DFT results

Crystal	Space group	Functional	Formation energy [eV/atom]
Sr3VO8As	#146	DFT-r2SCAN	-2.8